Simulation summary

FePd2Ni5 (I4/mmm) (under 1.5 GPa) was studied in r2SCAN meta-GGA, where its density of states within about 0.2 eV of the Fermi level equals 0.694 states/eV per atom, its spin polarisation near the Fermi level equals -55.14 % and its largest spin moment on one atom equals 3.117 μB.